DFT results

NiLaB<sub>3</sub>O<sub>7</sub> (Cmme, orthorhombic) | r²SCAN | density ρ: 5.20 g/cc | signed distance to the hull of all other phases (positive above): -26 meV atom⁻¹ | cohesion energy: 6.63 eV atom⁻¹
thulium sesquisulfide (P2<sub>1</sub>/m, monoclinic), point defect Ba<sub>Tm</sub> | r2SCAN, against HSE06's band edges (remark: 4f levels left out) | acceptor transition level relative to the valence band maximum: 0.21 eV | depth ΔE of the deepest defect level from the closer of E<sub>c</sub> and E<sub>v</sub>: 0.21 eV
chalcopyrite magnesium silicon arsenide | derived from HSE06, and from the study of doping limits (r2SCAN, against HSE06's band edges) | energy difference between the n-type and p-type doping limits: 1.69 eV
ScSb<sub>3</sub>Se<sub>6</sub> (P2<sub>1</sub>/m, monoclinic), neutral point defect V<sub>Sb</sub>, Sb-rich | r2SCAN+rVV10 | E<sub>f</sub>: 1.08 eV
Hf2(CN2)N2 (P-3m1) | HSE | computed minimum direct band gap: 3.84 eV | computed fundamental gap including spin–orbit effects: 3.52 eV | density ρ: 8.19 g/cc | signed distance to the hull of all other phases (positive above): -7 meV atom⁻¹
ordered ZnSn<sub>0.5</sub>Ge<sub>0.5</sub>N<sub>2</sub> (Pmn2<sub>1</sub>, orthorhombic) | r2SCAN+rVV10 | formation energy: -0.26 eV atom⁻¹
Sn<sub>2</sub>Ti<sub>5</sub>N<sub>3</sub>(01-12) surface (R-3m, rhombohedral) | r²SCAN | work function Φ: 3.42 eV
GaSn2Bi (I-42d), (001) surface | r²SCAN (remark: on the GaBi side of (001), O next to Ga, H to Ga and Sn) | r2SCAN H<sub>2</sub>O* dissociation barrier: 1.08 eV | r²SCAN barrier height E<sub>b</sub> for dissociative chemisorption of gaseous H<sub>2</sub>O: 0.67 eV | final-state energy for H<sub>2</sub>O dissociation onto adjacent sites (r2SCAN): -0.23 eV | H<sub>2</sub>O dissociation TS energy (r2SCAN): 0.666 eV